First-principles data

Compound, Symmetry, System, Theory, Remark, Result, observed
Y2Ge5, Immm, -, r2SCAN, -, formation energy -0.5 eV per atom, -
BaPbO2, C2/c, -, r2SCAN+rVV10, -, density 8.00 g/cm³; energy above competing phases 45 meV/atom; cohesive energy 4.85 eV/atom, -
SrW4Re2N9, Amm2, -, r2SCAN, -, density 11.15 g/cm³; energy above competing phases 83 meV/atom; cohesive energy 6.27 eV/atom; states at Fermi level 0.16 per eV per atom, -
Y13Ir3O24, R-3, -, HSE06, -, magnetic moment 0.0 μB per atom, -
Y2Al2C3, R-3m, temperature: 300, "Boltzmann equation in PET-MAD, on a structure that the potential relaxed and DFT didn't", without scattering by electrons, lattice thermal conductivity along b at 300 K by the Boltzmann equation in a learned potential 22.56 W/(m K); lattice thermal conductivity along c at 300 K by the Boltzmann equation in a learned potential 11.98 W/(m K), -
K2PdS, Cmcm, -, HSE06, -, calculated band gap 1.3 eV, -
PbY8Sc7O16(O2)8, Pm, -, r2SCAN, -, density 5.04 g/cm³; energy above competing phases 92 meV/atom; cohesive energy 6.21 eV/atom, -
TiBeP, P63/mmc, -, r2SCAN, -, volume 12 Å³ per atom, -
wurtzite ZnSe, -, -, r2SCAN+rVV10, -, density 5.34 g/cm³; energy above competing phases -490 meV/atom; cohesive energy 3.02 eV/atom, "density = 5.26 g/cm³ (wurtzite, 300 K); ZnSe (F-43m): cohesive energy = 2.58 eV per atom (printed per chemical bond, four bonds per atom pair)"
ZnV2O6, P-1, -, r2SCAN, -, formation energy -2.3 eV per atom, -
Y3B12Se2, I4/mmm, -, r2SCAN, -, calculated band gap 0.0 eV, -
Yb2Ta6C7, P-3m1, -, r2SCAN, -, bulk modulus 180 GPa, -
Cs3Li2AlAs2Te, Cmme, -, r2SCAN+rVV10, -, shear modulus 14 GPa; Young's modulus 34 GPa, -
Bi2Ge2S7, P1, -, r2SCAN+rVV10, -, density 4.43 g/cm³; energy above competing phases 108 meV/atom; cohesive energy 3.48 eV/atom, -
Sr3MnFeO6, Cmcm, -, r2SCAN+U, -, shear modulus 69 GPa; Young's modulus 174 GPa, -
W12Te2Se11S11, P31m, -, r2SCAN+D4, -, density 8.44 g/cm³; energy above competing phases 21 meV/atom, -
BaAu2O2, I41/amd, -, r2SCAN, -, magnetic moment 0.0 μB per atom, -
Cu3Ta4O12, Im-3, -, r2SCAN+U, -, formation energy -2.5 eV per atom, -
1T-ZrTe2, -, -, r2SCAN, -, magnetic moment 0.0 μB per atom, -
BaLaRhTiO6, P21/m, -, "an optimally tuned hybrid (PBE-based, with a spin-orbit correction)", -, "calculated excess of the least direct gap over the band gap, by the optimally tuned hybrid 0.01 eV", -
Ca8In2O11, P-1, element: O, "r2SCAN, initial state alone", -, mean initial-state estimate of the O 1s binding energy 525.91 eV; range of the initial-state estimates of O 1s over the sites 0.66 eV, -
Fe3SnGe, R-3m, -, r2SCAN, -, energy of the cheapest swap of two unlike atoms 0.44 eV, -
Ti3Au2ZnGa6, P4/mmm, -, r2SCAN+rVV10, -, shear modulus 60 GPa; Young's modulus 156 GPa, -
HfTi3O8, P-1, -, r2SCAN+rVV10, -, formation energy -3.5 eV per atom, -